First-principles data

Q: What does Meep, on r2SCAN give for MnNi4Be3 (P4/mmm)?
A: The contrast of the reticle's dense line/space pattern is 94.1 % and the mask-induced best-focus difference between two pitches is 10.1 nm.

Q: What does Meep, on r2SCAN give for SrLaOs2Ir2Si4 (P-4m2)?
A: The contrast of the reticle's dense line/space pattern is 96.5 % and the mask-induced best-focus difference between two pitches is 5.5 nm.

Q: What does Meep, on r2SCAN give for ReMn2B (Cmcm)?
A: The contrast of the reticle's dense line/space pattern is 92.8 % and the mask-induced best-focus difference between two pitches is 9.1 nm.

Q: What does Meep, on r2SCAN give for MgAl3B8 (P6/mmm)?
A: The contrast of the reticle's dense line/space pattern is 96.6 % and the mask-induced best-focus difference between two pitches is 5.3 nm.

Task: estimate the Meep, on r2SCAN result for BaLaO2 (R-3m).
Answer: contrast of the reticle's dense line/space pattern 99.8 % and mask-induced best-focus difference between two pitches 15.2 nm

Q: What does Meep, on r2SCAN give for Nb4MoGaSn2 (I4/mcm)?
A: The contrast of the reticle's dense line/space pattern is 96.1 % and the mask-induced best-focus difference between two pitches is 5.7 nm.

Q: What does Meep, on r2SCAN give for RuBe3 (Pmmn)?
A: The contrast of the reticle's dense line/space pattern is 95.1 % and the mask-induced best-focus difference between two pitches is 7.3 nm.

Q: What does Meep, on r2SCAN give for LaAsO (I41/amd)?
A: The contrast of the reticle's dense line/space pattern is 96.8 % and the mask-induced best-focus difference between two pitches is 5.7 nm.

Task: estimate the Meep, on r2SCAN result for B2 ruthenium aluminide.
Answer: contrast of the reticle's dense line/space pattern 99.9 % and mask-induced best-focus difference between two pitches 15.8 nm

Task: estimate the Meep, on r2SCAN result for AlHf4Se8 (F-43m).
Answer: contrast of the reticle's dense line/space pattern 97.5 % and mask-induced best-focus difference between two pitches 5.5 nm

Task: estimate the Meep, on r2SCAN result for W2RhIr (Pmm2).
Answer: contrast of the reticle's dense line/space pattern 91.5 % and mask-induced best-focus difference between two pitches 10.5 nm

Q: What does Meep, on r2SCAN give for BaThIr2Si6 (P4mm)?
A: The contrast of the reticle's dense line/space pattern is 93.6 % and the mask-induced best-focus difference between two pitches is 7.6 nm.